First-principles data

With PBE, we obtain for TiInN<sub>2</sub> (space group #12) (+0.5% uniaxial deformation along [010]) a lattice constant a of 10.40 Å, a lattice parameter b of 3.151 Å, a c of 5.707 Å, a ρ of 6.854 g cm⁻³, a mean NN distance of 2.155 Å and a smallest first-neighbour distance of indium of 2.223 Å.
With PET-OMat-S (machine-learned potential), we obtain for NiAl2 (space group I4/mmm) an elastic modulus C<sub>11</sub> of 112.7 GPa, an elastic modulus C<sub>12</sub> of 132.7 GPa, an elastic modulus C<sub>13</sub> of 117.7 GPa, an elastic modulus C<sub>33</sub> of 170.8 GPa and an elastic modulus C<sub>44</sub> of 96.80 GPa.
Calculations on HFeS<sub>2</sub> (space group #63) with PBEsol (remark: doubtful) yield a mean density of states in a window of roughly ±0.2 eV centred on E<sub>F</sub> of 0.738 states/eV per atom.
With PBEsol, we obtain for Tl2BiSbSe4 (space group C2/m) (+2% biaxial strain in the (010) plane) a mean atomic volume of 28.9 Å3/atom.
Calculations on GaAl<sub>2</sub>P<sub>3</sub> (space group #119) (-1% biaxial strain parallel to (100)) with rSCAN yield a mean atomic volume of 20.2 Å3/atom.
Calculations on RbLaAsCl (space group #160) (-1% biaxial strain parallel to (0001)) with HSE06@PBE yield a theoretical energy gap of 2.54 eV.
Calculations on KBe<sub>2</sub>BO<sub>3</sub>Cl<sub>2</sub> (space group #155) with SevenNet-l3i5 (machine-learned potential) yield a Voigt–Reuss–Hill shear modulus of 30.05 GPa, a Young's modulus (Voigt–Reuss–Hill average) of 74.49 GPa, an elastic modulus C<sub>11</sub> of 156.9 GPa, an elastic modulus C<sub>12</sub> of 42.31 GPa, an elastic modulus C<sub>13</sub> of 17.37 GPa and an elastic modulus C<sub>33</sub> of 45.35 GPa.
Calculations on PbZrO<sub>2</sub>I<sub>2</sub> (space group #99) with LDA yield a theoretical E<sub>g</sub>^dir of 1.954 eV.